At the DD-r²SCANH level, C16H8F6O6S2 [No. 2] (at 1 GPa) shows a theoretical bandgap energy of 4.01 eV. According to HSE06, Ga2Ru8TaZr5 [No. 10] (+2.4% biaxial strain in the (100) plane, other dimensions held) has a DOS within ~0.4 eV of EF of 0.245 states/eV per atom, a strain energy of 26.81 meV/atom and an average in-plane stress (tensile positive) of 10.52 GPa. According to MS2, TiMgCl6 [No. 147] (remark: doubtful: it includes the strain energy of another functional's geometry) has a formation energy per atom of -1.72 eV per atom. At the PBEsol level, HgLi2SiSSe3 [No. 1] (P1 order with 50% unlike pairs) shows an electron band mass of 0.18 m₀. According to PBEsol, Mn2ScBa3O9 [No. 164] has a cell volume per atom of 12.2 Å3/atom. According to r2SCAN, InAu6Ge [No. 139] has a DOS within ~0.2 eV of EF of 0.299 states/eV per atom. At the PBEsol level, Pt4CoMn3 [No. 12] (remark: not the ground state) shows an average Mn-site bond length (12 nearest neighbors) of 2.702 Å. According to QSGW, Al3GaP4 [No. 25] (+1.5% biaxial strain in the (100) plane) has a theoretical bandgap energy of 2.38 eV. According to SevenNet-0 (machine-learned potential), Li3AuF6 [R3] has a cell volume per atom of 11.4 Å3/atom. According to GFN1-xTB (tight binding), WNb4Se10 [No. 160] (+3% biaxial strain in the (0001) plane, other dimensions held) has a DOS within ~0.4 eV of EF of 0.874 states/eV per atom. At the r2SCAN level, BiLuMg2O6 [No. 146] shows a formation energy per atom of -2.53 eV per atom. According to PBEsol, Au3ZrSr2Sb4 [No. 115] (on the lattice of Sr2ZrPd3Sb4) has a mean nearest-neighbor separation of 2.831 Å and a mean first-shell distance at the Au site of 2.747 Å. At the r2SCAN level, HgMn5Se3Te3 [No. 156] shows a magnetization M of 2.08 μ_B/atom. At the r²SCAN+rVV10 level, CrBrI2 [No. 63] (remark: not the ground state) shows a formation energy per atom of -1.03 eV per atom. At the PBEsol level, Ca2SF2 [No. 164] shows a formation energy per atom of -3.23 eV per atom. At the PBEsol level, As4GeS8 [No. 216] (at 3 GPa) shows an absorption edge at α = 10 μm⁻¹ of 1.570 eV, a R at 589 nm of 38.85 %, a RI at 589 nm of 4.228, an Im(ñ) at 589 nm of 0.570, a RI at 193 nm of 1.345 and an Im(ñ) at 193 nm of 2.243. At the evGW0@r²SCAN level, ZnSr3O4 [No. 38] (on the lattice of Ba3ZnO4) shows a theoretical Eg (direct) of 3.168 eV and a median optical transition energy of 8.686 eV. At the r2SCAN level, Zn2CaO3 [No. 71] (on the lattice of SrZn2O3) shows a GH of 39.91 GPa, a Young's modulus (Voigt–Reuss–Hill average) of 106.2 GPa, a νH of 0.330, a polycrystalline longitudinal sound velocity of 5.650 km s⁻¹ and a polycrystalline transverse sound velocity of 2.848 km s⁻¹. According to PET-OMat-S (machine-learned potential), Mn2TaHf [No. 141] has an incompressibility of 184 GPa. At the r²SCAN+rVV10 level, GaBSb2 [Aem2] shows a DOS within ~0.2 eV of EF of 0.296 states/eV per atom. At the HSEsol level, half-Heusler BiNiEr shows a cell volume per atom of 21.1 Å3/atom. According to vdW-DF-cx, Ni2PtCoSi5 [No. 156] has a theoretical bandgap energy of 0.00 eV. At the WC level, NiPd2PtGe4 [No. 6] shows a DOS within ~0.2 eV of EF of 0.303 states/eV per atom. At the AM05 level, PtYPO [No. 129] shows a formation energy per atom of -1.87 eV per atom.